amorphous Al3O3N, one Ne atom, at one cell's lowest site, centred 2.24 Å from the nearest atom of the undisturbed glass, closest contact Ne to O 2.38 Å, at rest | r2SCAN+rVV10 (remark: a learned potential made the glass) | highest harmonic frequency of the guest (host atoms fixed): 320 cm⁻¹ | 2nd highest guest harmonic frequency in the frozen-host approximation: 180 cm⁻¹ | ω_harm of the guest (3rd highest mode, fixed host): 140 cm⁻¹
GeS2 in the amorphous state, one NH3 molecule, most stable site in a single supercell, center 2.55 Å from the nearest unperturbed host atom, shortest guest–host distance d(N–Ge) = 2.00 Å, static | r2SCAN+rVV10 (remark: a learned potential made the glass) | highest harmonic frequency of the guest (host atoms fixed): 3390 cm⁻¹ | 2nd highest guest harmonic frequency in the frozen-host approximation: 3280 cm⁻¹ | ω_harm of the guest (3rd highest mode, fixed host): 3100 cm⁻¹ | harmonic wavenumber ν̃ of the 4th highest guest mode in a rigid glass matrix: 1590 cm⁻¹ | harmonic wavenumber ν̃ of the 5th highest guest mode in a rigid glass matrix: 1540 cm⁻¹ | harmonic wavenumber ν̃ of the 6th highest guest mode in a rigid glass matrix: 1330 cm⁻¹
amorphous GeSe2, one CH4 molecule, at one cell's bottleneck, in a ring of 10 Ge and 10 Se atoms, centred 2.56 Å from the nearest atom of the undisturbed glass, closest contact H to Se 2.61 Å, at the transition state | r2SCAN+rVV10 (remark: a learned potential made the glass) | highest harmonic frequency of the guest (host atoms fixed): 3150 cm⁻¹ | 2nd highest guest harmonic frequency in the frozen-host approximation: 3130 cm⁻¹ | ω_harm of the guest (3rd highest mode, fixed host): 3120 cm⁻¹ | harmonic wavenumber ν̃ of the 4th highest guest mode in a rigid glass matrix: 2990 cm⁻¹ | harmonic wavenumber ν̃ of the 5th highest guest mode in a rigid glass matrix: 1540 cm⁻¹ | harmonic wavenumber ν̃ of the 6th highest guest mode in a rigid glass matrix: 1530 cm⁻¹